{"formula": "In_6 supported on β-Si3N4 (10-10) with 4.5 NH2 per nm² and 4.5 NH per nm²", "case": "lowest heaped or upright form", "xc": "r²SCAN+rVV10", "shortest In-In bond length in the cluster [Å]": 2.83, "shortest interatomic distance to N in the surface [Å]": 2.34, "net Bader charge of the cluster [e]": -0.03, "net spin magnetization of the cluster by Hirshfeld partitioning [μ_B]": 0.0, "cluster–substrate binding energy excluding the relaxation of the detached cluster (positive = bound) [eV]": 2.01}
{"formula": "In_4/RuO2(110) (clean surface)", "case": "lowest flat-lying form", "xc": "PBEsol", "remark": "the slab's magnetism may be an artefact", "shortest In-In bond length in the cluster [Å]": 2.97, "shortest interatomic distance to O in the surface [Å]": 2.11, "net Bader charge of the cluster [e]": 2.41, "net spin magnetization of the cluster by Hirshfeld partitioning [μ_B]": 0.0, "cluster–substrate binding energy excluding the relaxation of the detached cluster (positive = bound) [eV]": 7.36}
{"formula": "a 4-atom In cluster on TiN(111), with a full layer of NH in the places of the next N", "case": "lowest flat-lying form", "xc": "r²SCAN+rVV10", "remark": "an idealized termination", "shortest In-In bond length in the cluster [Å]": 3.18, "shortest interatomic distance to N in the surface [Å]": 2.35, "net Bader charge of the cluster [e]": 2.55, "net spin magnetization of the cluster by Hirshfeld partitioning [μ_B]": 0.0, "cluster–substrate binding energy excluding the relaxation of the detached cluster (positive = bound) [eV]": 3.26}